Calculations on a Rh substitutional on In in bixbyite indium(III) oxide (charge +2, spin 1, on the In site with 6 O at a mean 2.18 Å, about Ci symmetry, nucleus: In with 6 O at 2.10 to 2.45 Å, 3.39 Å from the atom with the most spin, mean of 2 alike) with PBEsol on HSE06 geometries yield an indium-115 quadrupole coupling constant eQV_zz/h of 231 MHz and a Voronoi atomic spin population ρ of 0.010 electrons.